Calculated properties

Q: What does transition-state theory on RPBE with r²SCAN+rVV10's prefactor give for a single Ir adatom on Ir(110)-(1×2), with missing rows (remark: the same calculation in r2SCAN+rVV10 missed its lab check on barriers)?
A: The rate per path of hopping in the easiest direction (25 °C) is 3.3e-08 s⁻¹, the rate per path of hopping in the easiest direction (100 °C) is 0.00029 s⁻¹, the rate per path of hopping in the easiest direction (250 °C) is 8.9 s⁻¹ and the rate per path of hopping in the easiest direction (400 °C) is 2700 s⁻¹.

Task: estimate the ωB97M-V/SMD//B3LYP-D4 result for the intermediate in the aqueous cleavage of the Si-O bond of Si(OSiH3)2F-OSiH3 (a cluster model of SiO2) by OH⁻ with N(CH3)4⁺ (3 further explicit waters, etchant at 1 mol/L, its parts already together, associative path; at this point: adduct).
Answer: Si-O Wiberg bond order (bond to the leaving group) 0.54, intrinsic atomic orbital charge on the central Si 1.88 e and intrinsic atomic orbital charge on the leaving O -1.01 e

Q: What does LAK on r²SCAN geometries give for an O atom (bonded to 3 In and 1 Ga at 1.89 to 2.33 Å) in amorphous multicomponent oxide with In, Ga and Zn cations in a mole ratio of 10:1:1 (pristine, quenched model 1) (remark: such values missed their lab check; a learned potential made the glass)?
A: The quadrupole coupling C_Q of ¹⁷O is -2.19 MHz.

Task: estimate the transition-state theory on ωB97M-V//PBE0-D3(BJ) result for the gas-phase reaction Zr(OtBu)4 → Zr(OH)(OtBu)3 + Me2C=CH2 (remark: not checked against measurements).
Answer: log10 of the high-pressure rate constant in s⁻¹ (200 °C) -15.5, log10 of the high-pressure rate constant in s⁻¹ (300 °C) -10.6 and log10 of the high-pressure rate constant in s⁻¹ (400 °C) -7.1